Ca4Mn4P4CN3 [I4mm] was studied in SevenNet-l3i5 (machine-learned potential), where its atomic volume equals 14 Å3/atom. Within r2SCAN+rVV10, Mg5CoNi2O8 [P4/mmm] (remark: not the ground state) is found to have an atomic volume of 9 Å3/atom. Within r²SCAN, CdHf2Mo [P4/mmm] (remark: doubtful) is found to have an atomic volume of 20 Å3/atom. CuRhI6 [C2/m] was studied in r2SCAN+D3(BJ), where its atomic volume equals 32 Å3/atom. Within r²SCAN, ZrTiIr4Cu2 [P4/mmm] ((100) biaxial strain, ε = -2%) is found to have an atomic volume of 14 Å3/atom. Ti2NbCo8Al [Fmmm] ((001) biaxial strain, ε = +1%) was studied in r²SCAN, where its atomic volume equals 12 Å3/atom. Within DFT-LDA, TiHf2S2Se4 [P3m1] (at p = 0.5 GPa) is found to have an atomic volume of 21 Å3/atom. Within r²SCAN, Sc4Pt3Zn [P4/mmm] ((001) biaxial strain, ε = -0.8%) is found to have an atomic volume of 18 Å3/atom.